Formula, Space group, System, Functional, Result
hexagonal In6Cu4K, P-6m2, -, PBEsol, heat of formation -0.02 eV/atom
monoclinic MoWP2As2, Cm, (100) plane strained biaxially by -1%, r2SCAN, atomic volume 15.7 Å³/atom
Pb2CuWO6, I4/m, -, PBEsol, heat of formation -1.48 eV/atom
monoclinic Al3In2BN6, Cm, -, r2SCAN, length of lattice vector a 11.81 Å; lattice parameter b 3.147 Å; c-axis length 7.367 Å; ρ 5.060 g/cm^3; average nearest-neighbor distance 1.822 Å; β (conventional cell) 103.6 degrees